First-principles data

Crystal, Space group, Method, R at λ = 450 nm [%], R at λ = 550 nm [%], R at λ = 633 nm [%], R at λ = 650 nm [%]
BaMgAg2, R-3m, r2SCAN meta-GGA, 53, 66, 70, 70
LaRuAs2, I4/mmm, r2SCAN meta-GGA, 47, 53, 52, 54
SrAu2Al2, I4/mmm, r2SCAN meta-GGA, 65, 74, 75, 77
Ti3Au2In3, P-62m, r2SCAN meta-GGA, 49, 53, 54, 54
Nd3Ni6Ga2, Im-3m, r2SCAN meta-GGA, 52, 66, 70, 70
YPt5Ge, P4/mmm, r2SCAN meta-GGA, 62, 58, 57, 57
La2TiRh4Ge3, P-4m2, r2SCAN meta-GGA, 47, 50, 47, 47
Zr4NbAu3, P4/mmm, r2SCAN meta-GGA, 42, 53, 59, 60
NiRu2Al3, Cmmm, r2SCAN meta-GGA, 47, 44, 50, 51
Hf4MnIr2, R-3m, r2SCAN meta-GGA, 49, 49, 45, 45
AlGe, Cm, r2SCAN meta-GGA, 57, 55, 55, 54
Ti2Ru5AlB2, P4/mbm, r2SCAN meta-GGA, 53, 54, 53, 52
Mg5Ag6, Immm, r2SCAN meta-GGA, 83, 83, 82, 83
MgPdZn, Cmcm, r2SCAN meta-GGA, 55, 69, 77, 78
ordered SrCu2Ga1.5Al0.5, P-4m2, r2SCAN meta-GGA, 61, 71, 73, 72
Ti2RuPt, P4/mmm, r2SCAN meta-GGA, 50, 48, 52, 53
La2Pd4Ge3Bi, P-4m2, r2SCAN meta-GGA, 39, 49, 48, 49
Ca2Pd3GaSi4, P-4m2, r2SCAN meta-GGA, 42, 47, 57, 59
Mg4Ga3, P63/m, r2SCAN meta-GGA, 87, 86, 86, 86
Pd7BiSb2, I4/mmm, r2SCAN meta-GGA, 50, 56, 59, 60
BaIrZnIn2, P4/mmm, r2SCAN meta-GGA, 50, 45, 46, 45
Ir3InGa2, P4/mmm, r2SCAN meta-GGA, 41, 46, 49, 50
CrRh2, I4/mmm, r2SCAN meta-GGA, 66, 71, 71, 71
Nb2PtSe2S4, C2/m, r2SCAN+rVV10, 34, 33, 33, 33
LiNb8O10, I4_1/amd, r2SCAN meta-GGA, 37, 33, 29, 28
ScMgAg, P-62m, r2SCAN meta-GGA, 52, 61, 65, 65
Th2RuPt3Si4, P-4m2, r2SCAN meta-GGA, 46, 49, 49, 49
ScHfNi4Ga2, P-6m2, r2SCAN meta-GGA, 44, 43, 50, 52
K2TlTe2, Ibam, r2SCAN+rVV10, 25, 20, 27, 26
Ta3W, Cmcm, r2SCAN meta-GGA, 47, 45, 47, 49
ScCu6Ga4, P-6m2, r2SCAN meta-GGA, 56, 61, 62, 62
Fe5B2P, I4/mcm, r2SCAN meta-GGA, 47, 49, 54, 54